Q: What does ωB97X-D3(BJ) give for the gas-phase addition step Mo((CH$_{3}$)$_{3}$CN)2(N(CH$_{3}$)$_{2}$)2 + SiH$_{4}$ → Mo((CH$_{3}$)$_{3}$CNH)((CH$_{3}$)$_{3}$CN)(N(CH$_{3}$)$_{2}$)2(SiH$_{3}$)?
A: The d(H–Si) of the broken bond in the product is 2.43 Å, the Mayer bond order of the broken H-Si bond in the product is 0.00, the interatomic distance R(Mo-Si) of the newly created bond in the product is 2.51 Å, the MBO of the newly formed Mo–Si bond in the product is 0.93, the interatomic distance R(H-N) of the newly created bond in the product is 1.01 Å and the MBO of the newly formed H–N bond in the product is 0.94.